C13H13N3O4 (P21) / r²SCAN+rVV10 / electrons per atom (filled shells, N 2p) 3.3 / band centre from the valence band top (filled shells, N 2p) -7.45 eV
CePaO4 (R-3m) / r2SCAN / electrons per atom (filled shells, Pa 5f) 1.5 / band centre from the valence band top (filled shells, Pa 5f) -4.81 eV / electrons per atom (filled shells, O 2p) 4.6 / band centre from the valence band top (filled shells, O 2p) -5.17 eV
La2MgAu4Si3 (P-4m2) / r2SCAN / electrons per atom (filled shells, La 5d) 2.3 / band centre from the Fermi level (filled shells, La 5d) -2.59 eV / electrons per atom (filled shells, La 4f) 0.2 / band centre from the Fermi level (filled shells, La 4f) -2.08 eV / electrons per atom (filled shells, Au 5d) 9.6 / band centre from the Fermi level (filled shells, Au 5d) -5.48 eV
C25H28O4 (P1) / r²SCAN+rVV10 / electrons per atom (filled shells, C 2p) 2.8 / band centre from the valence band top (filled shells, C 2p) -4.66 eV / electrons per atom (filled shells, H 1s) 0.7 / band centre from the valence band top (filled shells, H 1s) -4.75 eV / electrons per atom (filled shells, O 2p) 4.5 / band centre from the valence band top (filled shells, O 2p) -3.89 eV
Mg2Ni3Ir (R-3m) / r2SCAN / electrons per atom (filled shells, Ni 3d) 8.9 / band centre from the Fermi level (filled shells, Ni 3d) -1.96 eV / electrons per atom (filled shells, Ir 5d) 8.4 / band centre from the Fermi level (filled shells, Ir 5d) -3.03 eV
Au12Ge (Im-3) / r2SCAN / electrons per atom (filled shells, Au 5d) 9.7 / band centre from the Fermi level (filled shells, Au 5d) -4.26 eV / electrons per atom (filled shells, Ge 4s) 1.7 / band centre from the Fermi level (filled shells, Ge 4s) -8.61 eV / electrons per atom (filled shells, Ge 4p) 2.9 / band centre from the Fermi level (filled shells, Ge 4p) -4.89 eV
Y3Pt5 (Cmmm) / r2SCAN / electrons per atom (filled shells, Y 4d) 2.0 / band centre from the Fermi level (filled shells, Y 4d) -3.40 eV / electrons per atom (filled shells, Pt 5d) 9.0 / band centre from the Fermi level (filled shells, Pt 5d) -3.22 eV
AgAuBr2 (C2/m) / r²SCAN+rVV10 / electrons per atom (filled shells, Ag 4d) 9.9 / band centre from the valence band top (filled shells, Ag 4d) -2.93 eV / electrons per atom (filled shells, Au 5d) 9.6 / band centre from the valence band top (filled shells, Au 5d) -3.21 eV / electrons per atom (filled shells, Br 4p) 5.4 / band centre from the valence band top (filled shells, Br 4p) -2.71 eV